Calculated properties

When ZrCuGe (space group P-62m) is calculated with HSE06 hybrid DFT (remark: doubtful: it includes the strain energy of another functional's geometry), the enthalpy of formation is -0.60 eV per atom. When Na2In2SeTe3 (space group C2) is calculated with DFT (PBEsol), the enthalpy of formation is -0.59 eV per atom. We ran MS0 on MnFePtAl (space group F-43m) and found that its enthalpy of formation is -0.63 eV per atom. When NbW3MoC5 (space group P3m1) is calculated with DFT-LDA (remark: doubtful: it includes the strain energy of another functional's geometry), the enthalpy of formation is -0.24 eV per atom. When Cu2InScO4 (space group C2/m) is calculated with r2SCAN meta-GGA, the enthalpy of formation is -1.94 eV per atom. When MgCdSe2 (space group Pc) is calculated with PET-OMat-S+D3(BJ) (machine-learned potential), the enthalpy of formation is -0.84 eV per atom. We ran SCAN+rVV10 on InAlSe2 (space group C2/c) (remark: doubtful: it includes the strain energy of another functional's geometry) and found that its enthalpy of formation is -0.76 eV per atom. We ran r2SCAN meta-GGA on W2PtPd3 (space group Pmm2) and found that its enthalpy of formation is -0.14 eV per atom. When Zn4TeS3 (space group P63mc) is calculated with PET-OMat-S (machine-learned potential), the enthalpy of formation is -0.70 eV per atom. We ran BLYP+D3(BJ) on Mg2Hg2ZnS5 (space group Cm) and found that its enthalpy of formation is -1.18 eV per atom. We ran HSE06 hybrid DFT on Y4MgZn (space group P4/mmm) and found that its enthalpy of formation is -0.17 eV per atom. We ran HSE06 hybrid DFT on C11b HfPd2 and found that its enthalpy of formation is -0.97 eV per atom. When LaNi3Zn2 (space group Cmmm) is calculated with DFT-LDA (remark: doubtful: it includes the strain energy of another functional's geometry), the enthalpy of formation is -0.35 eV per atom. We ran optB88-vdW on PdCoSi2 (space group P21) (remark: doubtful: it includes the strain energy of another functional's geometry) and found that its enthalpy of formation is -0.28 eV per atom. We ran DFT (PBEsol) on CsAlSeS (space group Ama2) and found that its enthalpy of formation is -1.25 eV per atom. When Mg2Hg2SeTe3 (space group P-4m2) is calculated with r2SCAN meta-GGA, the enthalpy of formation is -0.63 eV per atom.